| Crystal | Space group | System | Functional | Remark | Result |
|---|---|---|---|---|---|
| amorphous SiO2 with 4.1 OH per nm² | - | reaction O-H* + HfCp(NMe2)3 → O-Hf(C5H5)(NMe2)2* + HNMe2 (HfCp(NMe2)3 = (cyclopentadienyl)tris(dimethylamido)hafnium) at a full inhibitor layer of bis(dimethylamino)dimethylsilane (bound by SiMe2(NMe2)2 + H* → SiC4H12N* + C2H7N; 2.1 per nm²), less one molecule per cell,, 1.45 nm² cell | rev-vdW-DF2//r2SCAN+rVV10 | not checked against measurements; one patch of a glass that a learned potential made; the reference layer relaxed to a lower form; the slab has a lower form | ETS relative to the separated reactants -0.58 eV; ETS − EIS, with the adsorbed state as initial state (IS) 0.22 eV; ΔETS = ETS(with inhibitor) − ETS(without inhibitor), best site on each surface 0.88 eV; E(adsorbed products) − E(separated reactants) -1.61 eV; overall reaction energy, separated reactants to separated products -1.22 eV |
| polar orthorhombic ZrO₂ (space group 29) with cation-site Gd at 6.25% and compensating O vacancies on 1.56% of the O sublattice | - | Zr₃₀Gd₂O₆₃ SQS supercell, one configuration, matched to the polar phase's (001) plane at 0% biaxial strain, own lowest-energy orientation | LDA | not checked against measurements | energy difference from the polar Pca2_1 film, E − E_film(Pca2_1) 0.0 meV per formula unit |
| GaN | - | Se_N | r2SCAN | - | selenium Bader net charge at a total defect charge of +1 -0.91 e |
| cubic CoSi₂ | Fm3̄m, no. 225 | suspended (111)-oriented film, 1.23 nm in thickness,, 12 atomic layers, Si termination top and bottom, bulk-truncated d12(Si–Co) = 0.77 Å | RPBE on rescaled r2SCAN geometries | this method missed its lab check on elements' work functions | work function Φ 4.93 eV |
| gas-phase reaction H2O + Si(OCH3)(OSiH3)3 → CH3OH + Si(OH)(OSiH3)3 | - | second reactant: a molecular model of a methoxy group; surface modeled: silica | ωB97X-D3(BJ) | - | internuclear separation of the reacting H–O bond in the first reactant 0.96 angstrom; H–O Mayer bond order in the first reactant (reacting bond) 1.00; internuclear distance of the reacting Si–O bond in the second reactant 1.62 angstrom; Mayer bond order of the reacting Si-O bond in the second reactant 1.24; q_Hirshfeld(Si) at the reaction site in reactant 2 0.6 e |
| hexagonal CW | P6̄m2, no. 187 | vacancy-mediated molybdenum diffusion, on the W sublattice, in a pair with one W vacancy | RPBE on r2SCAN geometries | the same calculation in r2SCAN missed its lab check | extrinsic diffusion activation energy (fixed vacancy concentration) 3.79 eV |
| bare amorphous InGaZnO4 | - | O atom (bonded to Ru, and to Zn of the surface) of intact adsorbed RuO4, coverage 0.86 per nm² | HSE06 ΔSCF on r2SCAN+rVV10 geometries | its lab check passed, but had no case like this; one small patch, and a learned potential made the glass; less sure, as electrons probably drifted into a level that the hole pulls down | O 1s core-level binding energy (CLBE, from the surface's pre-adsorption vacuum level, aligned to one measured peak) 537.11 eV; O 1s BE shift from the substrate signal 1.06 eV |
| reaction Ir(CO)₃* + AlH₃Cl* → IrH(CO)₃* + AlH₂Cl* on the Al/Ir-terminated IrAl(110) surface | - | - | optB88-vdW//rev-vdW-DF2 | this method puts whole depositions too far uphill; a bond is so stretched that an adsorbate may be little more than its pieces | ΔE of reaction with adsorbates at infinite separation 0.04 eV |
| H₂SO₄-induced splitting of Si(OH)₂F-OSi(OH)₃ (SiO₂ model cluster) at its Si–O bond under aqueous conditions | - | extra explicit H2O: 3, etchant: 1 mol/L, preassociated, mechanism: associative | ωB97M-V/SMD//B3LYP-D4 | this method missed its lab check; in ωB97M-V/SMD it lies below a neighboring minimum, so is no barrier from that side | G_rel of the Si–O bond-forming, H-transfer transition state TS1 (25 °C, zero at separated reactants) 40.7 kJ mol⁻¹ |
| Ia-3 In₂O₃ containing 1.9×10²¹ F atoms/cm³ in place of 4.17% of the O atoms | - | periodically repeated neutral dopants, lattice constants fixed at the undoped r2SCAN values, no SOC | HSE06 on r2SCAN geometries | this method missed its lab check | Moss–Burstein shift from rigid-band filling of the pure host to the same electron concentration 1.735 eV; rigid-band electron optical effective mass of the undoped host at equal carrier density 0.440 m_0; unscreened free-carrier plasma energy from rigid filling of the undoped host's conduction bands to the same electron concentration 2.45 eV |
| Cl-terminated m-HfO₂(1̄11) (9.2 Cl nm⁻²) | - | reaction Hf* + 4 Cl* + 2 HCOOH(g) → Hf vacancy + HfCl2(HCOO)2(g) + 2 HCl(g) at a top Hf atom (originally bonded to 4 O and 3 Cl), 1.31 nm² supercell | rev-vdW-DF2//r2SCAN+rVV10 | r2SCAN+rVV10 missed its lab check on which materials etch; includes the strain of a crowded layer; may include a rearrangement of the surface | overall reaction energy, normalized per atom removed 0.90 eV |
| gas-phase reaction P(CF3)Cl2 → PCl2 + CF3 | - | - | a collision-limit estimate on r2SCAN-D4//PBE0-D3(BJ) | not checked against measurements | upper-limit estimate of log10(k∞ / s⁻¹) at T = 200 °C -7.3; upper-limit estimate of log10(k∞ / s⁻¹) at T = 300 °C -2.7; upper-limit estimate of log10(k∞ / s⁻¹) at T = 400 °C 0.6 |
| Si | - | Feᵢ, atoms exchanged with reservoirs of the pure elements | HSE06 | a lower state may be missing; a hybrid suits this metal reservoir poorly; not checked against measurements | defect formation enthalpy with the Fermi energy at midgap 1.46 eV; most stable charge state with the Fermi level at midgap 1 e; ΔEf(q = +1) with the Fermi energy at the VBM 0.89 eV; ΔEf(q = 0) with the Fermi energy at the VBM 1.59 eV |
| the reaction CH2N* → HCN* + H* on Si-terminated TiSi(210) (axes b < c < a) | - | - | RPBE//rev-vdW-DF2 | - | transition-state energy relative to the adsorbed reactant 1.41 eV |
| the reaction 15 Ni2Si(s) + Ni(Me-amd)2(g) → Ni31Si12(s) + Si3N4(s) + 7/2 C(s) + 9/2 CH4(g) | - | Me-amd: N,N'-dimethylacetamidinate | RPBE//rev-vdW-DF2 | this method missed its lab check, putting depositions too far uphill | electronic contribution to the reaction energy -7.14 eV; reaction Gibbs energy at 200 °C with all gaseous species at partial pressures of 1 bar -8.97 eV; reaction Gibbs energy at 300 °C with all gaseous species at partial pressures of 1 bar -9.28 eV; reaction Gibbs energy at 400 °C with all gaseous species at partial pressures of 1 bar -9.58 eV |
| the gas-phase dissociation WI⁺ → W + I⁺ | - | - | ωB97M-V//ωB97X-D3(BJ) | not checked against measurements; includes a large, rough spin-orbit shift; a ground state's spin is unsure | ΔE_diss(0 K) 5.55 eV |
| cubic AsIn₄P₃ | P4̄3m, no. 215 | Nᵢ, ordered alloy | r2SCAN+rVV10 with HSE06 band edges | a lower state may be missing | max. stable charge state q 1 e; lowest stable net charge 0.00 e |
| dissociative electron attachment to gas-phase LaCl₂I yielding I⁻ and LaCl₂ | - | - | r2SCAN-D4//ωB97X-D3(BJ) | not checked against measurements | thermodynamic threshold energy at 0 K 0.81 eV |
| clean (110) facet of Mo | - | reaction [O]* + MoCl5 → Cl* + [O]MoCl4* at a full inhibitor layer of pivalic acid (bound by tBuCOOH → C5H9O* + O* + ½ H2; 2.6 per nm²), A = 1.54 nm², P = 10 Pa | transition-state theory on rev-vdW-DF2//r2SCAN+rVV10 | not checked against measurements; from a constrained structure, not a true saddle; the adsorbed precursor is ionized, so this holds only at about one per cell; the rate leaves out the wait in a deeper state, so may be far too fast; the top may be a constrained point on the way into the layer; with estimated vibrations | log10 of the forward rate constant from the adsorbed state (s⁻¹) at 400 °C 8.5 |
| polar orthorhombic Hf₀.₅Zr₀.₅O₂ whose cation sites are 3.12% La and 3.12% Ga, with 1.56% of the O sites vacant to compensate | - | cell and ions relaxed to zero stress, single Hf₁₅Zr₁₅LaGaO₆₃ SQS cell, single-domain state, 1 along the long axis, 3 along P measured from the fluorite phase | r2SCAN+rVV10 | not checked against measurements | e33 piezoelectric coefficient -1.70 C m⁻²; e31 piezoelectric coefficient -1.45 C m⁻²; e32 piezoelectric coefficient -1.75 C m⁻²; e15 piezoelectric coefficient -0.19 C m⁻²; e24 piezoelectric coefficient 0.53 C m⁻² |
| transition state in the aqueous oxidation of the Si-H bond of Si-H at a corner of a ten-atom cage cut from silicon and capped with H, as on a (111) face (a cluster model of silicon) by peracetic acid | - | 3 further explicit waters, etchant at 1 mol/L, one-step oxidation; at this point: Si-O forms, H-O forms, Si-H breaks, O-O breaks and 4 H transfers | ωB97M-V/SMD//B3LYP-D4 | probably too high, as this functional overestimates saddles with a long O-O bond | Si-H Wiberg bond order (bond to the leaving group) 0.64; charge of the central Si in Knizia's intrinsic atomic orbital scheme 0.06 e; intrinsic atomic orbital (IAO) charge of the departing hydrogen 0.02 e; forming-bond Si–O Wiberg index 0.11 |
| tetragonal GeSi₃ | P4̄m2, no. 115 | Na_Si, ordered alloy, 2g site coordinated by 2 Si and 2 Ge (mean distance 2.38 Å), elemental reservoirs | r2SCAN with HSE06 band edges | not converged with the cell's size; not checked against measurements | defect formation enthalpy with the Fermi energy at midgap 3.48 eV; most stable charge state with the Fermi level at midgap 0.00 e |
| O vacancy decorated with H and F near the interface of amorphous HfO₂ on amorphous In₂O₃ | - | 0.0 Å deep in a-HfO₂, measured from interface 1 | r2SCAN | one site in one model; a lower structure may be missing; not checked against measurements | passivation energy relative to H₂ and F₂ molecular reservoirs (negative = exothermic), EF at midgap of amorphous In₂O₃ -5.70 eV; passivation reaction energy (negative if exothermic) from HF (Fermi level at mid-gap of amorphous In2O3) -2.89 eV |
| Ru(0001) with a single adatom | - | reaction Ru* + CO(g) → Ru(CO)(g) at the added Ru atom (originally bonded to 3 Ru), 1.57 nm² supercell | RPBE//r2SCAN+rVV10 | not checked against measurements; its electronic state is in doubt | overall reaction energy, normalized per atom removed 1.87 eV |
| (001)-oriented ferroelectric BaTiO₃ film (P4mm) sandwiched between short-circuited rhodium-terminated RhAl(001) electrodes | - | ferroelectric thickness 17 cation layers, BaO terminal planes, CsCl-structure RhAl contacts strained to match the film, ideally abrupt interfaces, one domain, first layer next to the electrode that P points away from | r2SCAN+rVV10 | not checked against measurements; the electrode is strained by up to 5.7% | out-of-plane polar cation–anion displacement in cation layer 1 0.34 angstrom; out-of-plane polar cation–anion displacement in cation layer 2 0.10 angstrom; out-of-plane polar cation–anion displacement in cation layer 3 0.15 angstrom; out-of-plane polar cation–anion displacement in cation layer 4 0.14 angstrom; out-of-plane polar cation–anion displacement in cation layer 5 0.13 angstrom; out-of-plane polar cation–anion displacement in cation layer 6 0.14 angstrom |
| Ce-alloyed polar Pca2₁ Hf₀.₅Zr₀.₅O₂ with Ce on 12.5% of cation sites | - | cell and ions relaxed to zero stress, single Hf₁₄Zr₁₄Ce₄O₆₄ SQS cell, single-domain state, 1 along the long axis, 3 along P measured from the fluorite phase | LDA | not checked against measurements | elastic stiffness C44 84 GPa; elastic stiffness C55 85 GPa; elastic stiffness C66 120 GPa |
| surface decomposition of MoF₂* to MoF* + F* on the Si termination of Mo₃Si(110) | - | - | RPBE//rev-vdW-DF2 | this method puts whole depositions too far uphill | ΔE of reaction with adsorbates at infinite separation -0.54 eV |
| gas-phase reaction Hf(N(CH3)2)3Cp + Si(NH2)4 → Hf(NHSi(NH2)3)(N(CH3)2)3 + CpH | - | second reactant: a molecular model of an amino group; surface modeled: silicon nitride | PW6B95-D3(BJ)//ωB97X-D3(BJ) | not checked against measurements; the new group bends back onto the metal, which a surface may not allow | reaction enthalpy ΔHr (298 K) 44.6 kJ mol⁻¹ |
| vacant O site in amorphous In–Zn oxide (In:Zn = 2:1) | - | 168-atom model no. 1, EF = E_CBM, chemical potential from ½O₂ | HSE06 (relaxed in HSE06) | a learned potential made the glass; not checked against measurements | E_form,min + E_mig (long-range), charge +2 2.30 eV |
| dissociative electron attachment to gas-phase ReOCl₃ yielding Cl⁻ and ReOCl₂ | - | - | ωB97M-V//ωB97X-D3(BJ) | not checked against measurements | thermodynamic threshold energy at 0 K -0.56 eV |
| Cl-terminated Si₀.₅Ge₀.₅(100)-(2×1) with one Cl per dimer atom | - | etch step (*Ge)2SiCl2 + HCl(g) → (*Ge)SiCl3 + *GeH (HCl breaking the Si-Ge back bond; once the site has reacted with 1 Cl2), Si center, neighbors before reaction Cl (2.03 Å), Cl (2.09 Å), Ge (2.37 Å) and Ge (2.43 Å), scission of the 2.37 Å bond, 1.22 nm² cell | HSE06-D3(BJ)//r2SCAN+rVV10 with a ωB97M-V cluster correction | not checked against measurements; includes the strain of a crowded layer; one random arrangement of the alloy | E_ads = E(surface + reactant) − E(surface) − E(reactant) -0.17 eV |
| amorphous Ga-Zn-O with Ga:Zn = 5:1 | - | O atom (bonded to 1 Ga and 3 Zn; 2.65 Å from the defect) at an O vacancy (charge 0; the missing O was bonded to 2 Ga and 2 Zn; nearest metals Ga at 1.5 Å, Ga at 1.7 Å, Zn at 2.5 Å, Zn at 2.6 Å and Ga at 3.3 Å) | r2SCAN | not checked against measurements; a learned potential made the glass; with the core hole its sign may differ | O 1s XPS binding energy shift (initial-state approximation) referenced to the mean of all O sites in the defect-free film 0.38 eV; defect-induced initial-state shift in the O 1s binding energy of the same atom 0.29 eV |